compound; symmetry; case; functional; remark; result; experiment
RuCuP; F-43m; on the lattice of RuPdP; AM05; -; "density of states within about 0.2 eV of the Fermi energy 0.534 states/eV per atom; average v_F 5.813 10⁵ m/s"; -
barium zincate; P3_121; -3% uniaxial strain along [1-100]; DFT-HSE06; without LO-TO splitting; highest optical phonon frequency at Γ 644 cm^-1; -
silver; -; -0.8% uniaxial strain along [111]; DFT-PBEsol; -; electron-phonon resistivity at 300 K 2 micro-ohm cm; unstrained Ag (Fm-3m): resistivity = 1.6 μΩ cm (300 K)
Y2H2TeSe3; Pm; -; PET-OMAD-S+D3(BJ) (machine-learned potential); -; formation enthalpy -1.0 eV atom⁻¹; -